DFT results

At the HSE level, monoclinic CdMnFr2BrCl5 [#8] shows an atomic volume of 32.8 A^3/atom.
At the GGA-PBEsol level, orthorhombic Ba-Zn compound Ba2Zn [#38] shows an atomic volume of 43.6 A^3/atom.
At the DFT-LDA level, rhombohedral ScGeSbSe4 [#160] shows an atomic volume of 23.3 A^3/atom.
According to MS-PBEl, tetragonal ordered In0.6Al0.4As [#119] has an atomic volume of 26.6 A^3/atom.